Crystal; Space group; Case; Functional; Remark; Result
beta-trisilicon tetranitride; -; C-Mg pair (C_N–Mg_Si), charge 0, spin 1/2, on the N site with 3 Si at a mean 1.73 Å, about C1 symmetry, nucleus: Si with 4 N at 1.71 to 1.89 Å, 2.68 Å from the atom with the most spin; HSE06 hybrid DFT; -; "net unpaired spin inside the atomic Voronoi polyhedron 0.010 electrons; s contribution to the site's PAW-sphere spin magnetisation 0.002 electrons; PAW-sphere p spin population of the atom 0.005 electrons; d contribution to the site's PAW-sphere spin magnetisation 0.001 electrons"
zinc-blende GaP; F-43m; Hg on Ga's site, charge 0, spin 1/2, about Cs symmetry, nucleus: P with 4 Ga at 2.35 to 2.37 Å, 3.76 Å from the atom with the most spin; r²SCAN on HSE06 geometries; "probably depends on the cell's size; sensitive to the k-mesh"; net unpaired spin inside the atomic Voronoi polyhedron 0.026 electrons